Computed values

At the GGA-PBEsol level, a neutral vacant P site (VP) (site 1 of 3) in In8P3As5 (R3m) (48-atom supercell, referenced to the pure elements) shows a formation energy E_f of 2.3 eV.

According to GGA-PBEsol, ZnInGaSnN4 (Pm) has a mass density of 6.567 g/cm³, a ⟨dNN⟩ of 1.999 Å, an a of 4.726 Å, a unit-cell edge length b of 3.362 Å, a lattice parameter c of 6.758 Å and an interaxial angle β in the conventional cell of 90.02 °.

According to HSE, the (111) surface of RhNi3 (Pm-3m) (4.1 Å film) (remark: doubtful: the run may have ended in a false, metastable or unconverged electronic or spin state) has a density of states within about 0.2 eV of the Fermi energy of 0.275 states/eV per atom, a spin polarisation near the Fermi level of -9.77 % and a maximum local spin moment of 1.194 μB.

According to MACE-MPA-0 (machine-learned potential), the (110) surface of Ni2AgAl3 (P4/mmm) (8.1 Å film) has a surface formation energy of 1.3 J/m2.

According to r2SCAN+D3(BJ), hafnium vanadium sulfide (HfVS4) (P-3m1) has a density of states within about 0.4 eV of the Fermi energy of 0.376 states/eV per atom, a spin polarisation near the Fermi level of 87.62 % and a maximum local spin moment of 1.263 μB.

According to PET-OMat-S (machine-learned potential), Cs-site Rb (RbCs) in cesium calcium indium bromide (CsCaInBr6) (P312) (1/6 substitution) has a substitutional energy of 0.2 eV.

According to GGA-PBEsol, barium gold nitride (Ba2AuN) (R-3m) has a calculated Eg (direct) of 0.500 eV.

At the WC level, a neutral Cu interstitial in Y6VO12 (R-3) (38-atom cell, from the pure elements) (remark: doubtful: it includes the strain energy of another functional's geometry) shows a formation energy E_f of -0.8 eV.

At the HSE level, barium platinum arsenide (BaPt4As6) (C2/c) shows a calculated maximum gap around the Fermi energy of 0.568 eV and a calculated occupied-unoccupied gap of 0.568 eV.

At the LDA level, the (100) surface of BaAg2SiSe2Te2 (C2) (14.7 Å film) (remark: doubtful: the cells may differ in a second way, such as a distortion that only some of them made, so their differences needn't come from the stated change) shows a calculated Eg (direct) of 1.052 eV.

According to HSE, TaW2Mo intermetallic (P4/mmm) has a density of states within about 0.4 eV of the Fermi energy of 0.345 states/eV per atom.

According to MACE-MPA-0 (machine-learned potential), MnAl2O4 spinel (Fd-3m) (remark: not the ground state) has a speed of sound (longitudinal, polycrystalline) of 8.374 km/s, a transverse sound velocity vt of the polycrystalline aggregate of 4.216 km/s and an elastic Debye temperature θD of 648.6 K.